First-principles data

In1 O1 Sr3 [Pm-3m] was studied in PBEsol, where its lowest q = 0 optical phonon frequency ν_opt (minus sign if imaginary) equals 84.26 1/cm.